r2SCAN run on NiGaGe₂O₆ (R3, no. 146), at the lattice parameters of NiGaPb₂O₆ finished: DOS within ~0.2 eV of EF = 0.266 states/eV per atom, spin polarisation near the Fermi level = 2.34 %, highest spin magnetic moment among all atomic sites = 1.681 μB
mTASK run on SmAg₂Ge₂ (I4/mmm, no. 139), (001) plane strained biaxially by +1% finished: DOS within ~0.2 eV of EF = 1.248 states/eV per atom, spin polarisation near the Fermi level = 80.20 %, highest spin magnetic moment among all atomic sites = 5.481 μB
r2SCAN run on CaSbO₃ (R3̄, no. 148) finished: effective mass of electrons = 0.49 m_0
PBEsol+D3(BJ) run on K₂CN₂ (potassium cyanamide) (I4/mmm, no. 139) finished: calculated band-gap energy = 2.29 eV